{"formula": "hydroxylated α-cristobalite SiO2(101) (single silanols, 4.9 OH/nm²)", "case": "reaction O-SiMe2(OMe)* + H2O → O-SiMe2(OH)* + MeOH (co-reactant's ligand exchange; following O-H* + SiMe2(OMe)2 → O-SiMe2(OMe)* + MeOH; the grafted Si is bonded to one O of the surface), 1.63 nm² surface cell", "xc": "transition-state theory on rev-vdW-DF2//r2SCAN+rVV10", "remark": "r2SCAN+rVV10 missed its lab check on barriers; a higher saddle may lie on the way", "common logarithm of the rate coefficient in s⁻¹ for reaction from the adsorbed state at T = 300 °C": 1.5, "common logarithm of the rate coefficient in s⁻¹ for reaction from the adsorbed state at T = 400 °C": 3.0}